Simulation summary

At the r2SCAN+rVV10+SOC level, Va$_{Cu}^{0}$ in rhombohedral AlCu$_{2}$Pt$_{2}$ (space group R$\bar{3}$m, #166) (35-atom supercell) shows a D(E) averaged from about 0.4 eV below to about 0.4 eV above E$_{F}$ of 0.557 states/eV per atom.
At the HSE level, Al$_{Si}$ in orthorhombic MgPtSi (space group Pnma, #62) (site fraction 1/16) shows a D(E) averaged from about 0.4 eV below to about 0.4 eV above E$_{F}$ of 0.226 states/eV per atom.
According to LDA, Va$_{Au}^{0}$ in tetragonal Al$_{3}$AuNi$_{4}$ (space group P4/mmm, #123) (32-atom supercell) (remark: doubtful: the average over energy may be far from the value at the Fermi level itself, and can even change the other way) has a D(E) averaged from about 0.4 eV below to about 0.4 eV above E$_{F}$ of 0.477 states/eV per atom.
According to mBEEF, monoclinic ordered Sn$_{0.5}$Si$_{0.1}$Ge$_{0.4}$ (space group Cm, #8) has a D(E) averaged from about 0.4 eV below to about 0.4 eV above E$_{F}$ of 0.069 states/eV per atom.